polar o-HfO₂ co-doped on the cation sublattice with Sr (3.12%) and Nb (6.25%), at zero stress, one Hf₂₉Nb₂SrO₆₄ SQS realization, spatially uniform switching, roles of polar and spacer layers exchanged
functional: r2SCAN+rVV10
remark: not checked against measurements
energy of the reversed state relative to the start, with the dopants left in place: -1.0 meV per formula unit
spontaneous polarization (half the charge switched along c): 54.2 μC/cm²

polar orthorhombic (Pca21) ZrO2 with Y on 12.5% of the cation sites and W on 6.25% of the cation sites, stress-free, one quasi-random Zr26Y4W2O64 cell, uniform polarization reversal through the tetragonal structure
functional: r2SCAN+rVV10
remark: not checked against measurements; the tetragonal structure is distorted
energy of the reversed state relative to the start, with the dopants left in place: -0.4 meV per formula unit
spontaneous polarization (half the charge switched along c): 48.9 μC/cm²

polar o-HfO₂ with 12.5% of the cations replaced by Cr and 3.12% of the O sites left vacant as compensation, at zero stress, one Hf₂₈Cr₄O₆₂ SQS realization, spatially uniform switching, roles of polar and spacer layers exchanged
functional: r2SCAN+rVV10
remark: not checked against measurements
energy of the reversed state relative to the start, with the dopants left in place: 38.5 meV per formula unit
spontaneous polarization (half the charge switched along c): 44.5 μC/cm²

polar o-Hf₀.₅Zr₀.₅O₂ co-doped on the cation sublattice with Sr (3.12%) and W (3.12%), stress-free, one Hf₁₅Zr₁₅SrWO₆₄ SQS, homogeneous ferroelectric reversal along the tetragonal-mediated path
functional: r2SCAN+rVV10
remark: not checked against measurements
energy of the reversed state relative to the start, with the dopants left in place: -5.4 meV per formula unit
spontaneous polarization (half the charge switched along c): 52.6 μC/cm²